Calculated properties

Task: estimate the HSE06 result for La$_2$S$_2$Te (space group #71).
Answer: enthalpy of formation -2.2 eV/atom

Task: estimate the MS2 result for Ga$_3$PdSr$_2$ (space group #187) (remark: doubtful: it includes the strain energy of another functional's geometry).
Answer: enthalpy of formation -0.5 eV/atom

Q: What does PET-OMAD-S (machine-learned potential) give for Cd$_3$AgLa$_2$ (space group #187)?
A: The enthalpy of formation is -0.4 eV/atom.

Task: estimate the BLYP result for YScN$_2$ (space group #59) (remark: doubtful: it includes the strain energy of another functional's geometry).
Answer: enthalpy of formation -2.0 eV/atom

Q: What does MACE-MPA-0 (machine-learned potential) give for PbAl$_4$ (space group #87)?
A: The enthalpy of formation is 0.2 eV/atom.

Q: What does PET-MAD-S 1.6 (machine-learned potential) give for PdAs$_2$ (space group #15)?
A: The enthalpy of formation is -0.3 eV/atom.

Q: What does SCAN give for RhW$_3$ (space group #221)?
A: The enthalpy of formation is 0.2 eV/atom.

Task: estimate the HSE06 result for AuLiTe (space group #216).
Answer: enthalpy of formation -0.6 eV/atom

Q: What does HSE06 give for CdRhHf$_4$ (space group #123)?
A: The enthalpy of formation is -0.4 eV/atom.

Task: estimate the MS-PBEl result for NiPdZrSi$_2$ (space group #119).
Answer: enthalpy of formation -0.8 eV/atom

Q: What does PBEsol give for BiSnIn$_2$Au (space group #156)?
A: The enthalpy of formation is 0.0 eV/atom.

Task: estimate the SevenNet-l3i5+D3(BJ) (machine-learned potential) result for NaGaSbH (space group P3m1).
Answer: enthalpy of formation -0.2 eV/atom

Q: What does PBEsol give for Li2MgZnN2 (space group R3m)?
A: The enthalpy of formation is -0.5 eV/atom.

Task: estimate the WC result for CdLiCsO$_2$ (space group #12) (remark: doubtful: it includes the strain energy of another functional's geometry).
Answer: enthalpy of formation -1.5 eV/atom

Q: What does LDA give for VMnInBr$_6$ (space group #149)?
A: The enthalpy of formation is -1.1 eV/atom.

Task: estimate the AM05 result for Ni$_2$Fe$_4$Ti$_3$Hf$_3$ (space group #139).
Answer: enthalpy of formation -0.4 eV/atom